DFT results

Within ωB97M-V//ωB97X-D3(BJ), gaseous SbCl2(NHMe2) (name: dichloro(dimethylamine)antimony) (remark: not checked against measurements) is found to have an adiabatic electron affinity E_ea of 1.95 eV.

Within DD-r²SCAN, vanadium replacing Si in 3C-carborundum (No. 216) (in its lowest form at each charge) (remark: not checked against measurements) is found to have a relaxation volume (charge state +1, electron reservoir at the VBM) of 1.9 Å³, a charge-state +1 relaxation volume, Fermi level pinned to the conduction band edge of 1.6 Å³, a strain derivative of the defect formation energy, dE_f/dε, for biaxial tension in the (001) plane, q = +1, E_F at the VBM of -37 meV/% and a first derivative of the defect formation energy with respect to tensile strain, [110] uniaxial stress, q = +1, Fermi level pinned at the top of the valence band of -19 meV/%.

Within PBEsol (partly with r²SCAN force constants) + T-matrix and Boltzmann transport, Se replacing O (Se_{O}) in α-aluminum(III) oxide (charge +4, Se relaxed off the site, like an interstitial beside a vacancy, no free-carrier scattering, 1e20 defects/cm³, averaged over directions) (remark: the same calculation in r2SCAN missed its lab check on dopants that give free carriers; the defect's scattering is probably a little low) is found to have a lattice thermal conductivity κ_L at 200 K of 32.5 W/(m·K), a lattice thermal conductivity κ_L at 400 K of 16.8 W/(m·K) and a lattice thermal conductivity κ_L at 600 K of 12.2 W/(m·K).

Within PBEsol + defect scattering theory, an additional atom of aluminum in cubic nickel disilicide (NiSi2) (No. 225) (having taken the site of one Si, which it pushed off) (remark: not checked against measurements; the real crystal may never be dilute in its defects; less reliable, as a host atom has left its site) is found to have a residual resistivity per atomic percent in the dilute limit of 23.8 μΩ cm per at.%.

The etch step (*O)3Si(OCH3) + HF(g) + H2O(g) → (*O)2SiF(OCH3) + *OH + H2O(g) (HF breaking the Si-O back bond, with H2O as the proton's relay) on α-cristobalite SiO2(101) with 4.9 OCH3 per nm² (1.63 nm² cell) was studied in transition-state theory on HSE06-D3(BJ)//r²SCAN+rVV10 (remark: r2SCAN+rVV10 missed its lab check on barriers; the products lie above the transition state), where its log10 of the rate constant in s⁻¹ for reaction from the adsorbed state at 25 °C equals -13.5, its log10 of the rate constant in s⁻¹ for reaction from the adsorbed state at 250 °C equals -2.9 and its log10 of the rate constant in s⁻¹ for reaction from the adsorbed state at 600 °C equals 2.7.

Pt replacing Mo (Pt_{Mo}) in hexagonal molybdenum monocarbide (MoC) (No. 187) was studied in RPBE on r²SCAN geometries (remark: not checked against measurements), where its solution energy of Pt relative to bulk Pt and bulk Mo equals 2.75 eV.

hydrogen-occupied oxygen vacancy (one H) in a-In-Sn-Zn-O, metal atomic ratio In:Sn:Zn = 3:1:2 (mean over sites) was studied in DD-PBE0 (remark: a learned potential made the glass; not checked against measurements; only 6 of 12 sites gave a value; in r2SCAN it would probably ionise first at some sites), where its min. hopping barrier (single hop), H moving among metals, charge state +1 equals 1.28 eV.

Within harmonic transition-state theory on RPBE//rev-vdW-DF2, the reaction Ru(chd)(CO)* → Ru(chd)* + CO* on Al/Ru-terminated RuAl(110) (chd: 1,3-cyclohexadiene) is found to have a log10 k_f(200 °C) in s⁻¹ of 10.9, a log10 k_f(300 °C) in s⁻¹ of 11.4, a log10 k_f(400 °C) in s⁻¹ of 11.7 and a common logarithm of the rate constant of the back reaction in s⁻¹ per site, at 300 °C and unit coverages of 6.5.

Within r2SCAN, Zr at the coincidence interface of Ru(0001) with bcc Ta(110) (substituting on the most open Ru site, one solute atom per 0.76 nm², matched at 6:5 surface cells, rotated by 19.5°, Ta strained by 0.2% and -1.8%) (remark: not checked against measurements; an idealized interface, with no sites tried inside the Ta) is found to have a ΔE_seg (bulk Ru substitutional reference, negative = exothermic segregation) of 0.10 eV.

the reaction Ir(acac)3* → Ir(acac)2* + acac* on Ir(211) precovered with 5.5 H per nm² (1.82 nm² cell, acac: acetylacetonate) was studied in rev-vdW-DF2 (remark: this method missed its lab check on clean surfaces' barriers; DFT didn't follow the whole path; the clean surface's value is doubtful; it binds differently on the clean surface), where its transition-state destabilisation relative to the clean surface, both energies referenced to the gas (positive = less stable) equals 1.27 eV.

Within r²SCAN molecular dynamics, one impact of a neutral 50 eV Ar atom on fluorinated monoclinic HfO2 ((-111) face) with 18.3 F per nm², after substitution of 2 F for O at 4.6 per nm² (incident along the normal, aimed at a point 0.1 Å from the highest Hf atom, on a line that passes 1.35 Å from F 1.2 Å above the top and 1.67 Å from F 1.0 Å above the top, slab at 0 K) (remark: one trajectory, not a mean) is found to have a kinetic energy of the remaining atoms at the end of the simulation (324 fs) of 10.68 eV, a net potential energy gained by the end of the 324 fs simulation of 15.08 eV and an energy lost to the surrounding solid (modeled as damping) by the end of the simulation at 324 fs of 7.49 eV.

Within r²SCAN ΔSCF on r²SCAN+rVV10 geometries, a surface Co atom (bonded to 9 Co, and to B and Cl of the adsorbate; 0.1 Å above the adsorbate-free surface's top heavy atom; one of 3 alike) beside intact adsorbed BCl3 on bare Co(0001) surface (coverage 1.19 per nm²) (remark: its lab check passed, but had no case like this; at best metastable, as a reacted form is lower; about the mean of a spin-split line) is found to have a Co 2p3/2 binding energy shift relative to the substrate peak of -0.11 eV, a Co 2p3/2 BE shift from the substrate line (initial-state part only) of -0.21 eV and a relaxation contribution to the Co 2p3/2 chemical shift with respect to the substrate peak of 0.10 eV.